Calculations on the reaction (CH3)3CNH2* → CH3C(CH2)(CH3)NH2* + H* on Ru(0001) precovered with 2.9 tmm per nm² (1.02 nm² cell, tmm: trimethylenemethane) with harmonic transition-state theory on rev-vdW-DF2 (remark: this method missed its lab check on clean surfaces' barriers; may be too fast, as any rise to the separated fragments isn't counted) yield a log10 of the forward rate constant in s⁻¹ (200 °C) of 1.2, a log10 of the forward rate constant in s⁻¹ (300 °C) of 2.8, a log10 of the forward rate constant in s⁻¹ (400 °C) of 3.9 and a log10 of the reaction probability per collision from the gas (300 °C, if the layer doesn't block it) of -10.4. Calculations on CH2CH(ads) → CH2C(ads) + H(ads) on the Ir(100) surface with harmonic transition-state theory on rev-vdW-DF2 (remark: this method missed its lab check on barriers) yield a log10 of the forward rate constant in s⁻¹ (200 °C) of 5.7, a log10 of the forward rate constant in s⁻¹ (300 °C) of 7.1, a log10 of the forward rate constant in s⁻¹ (400 °C) of 8.1 and a log10 of the backward rate constant in s⁻¹ (300 °C, per site at unit coverages) of 4.5. With harmonic transition-state theory on RPBE//rev-vdW-DF2, we obtain for decomposition of surface-bound Mo(cyclo-CCHCHCHCHCH)(CO)3 to adsorbed Mo(CO)3 and adsorbed cyclo-CCHCHCHCHCH on molybdenum (110) (remark: an adsorbate's ring lies on the surface, and has nearly left its metal) a log10 of the forward rate constant in s⁻¹ (200 °C) of 4.3, a log10 of the forward rate constant in s⁻¹ (300 °C) of 5.6 and a log10 of the forward rate constant in s⁻¹ (400 °C) of 6.5.